Simulation summary

With MACE-MPA-0 (machine-learned potential), we obtain for alpha-cristobalite SiO2 (P4_12_12) an energy relative to the P6222 structure of -12.18 meV/atom.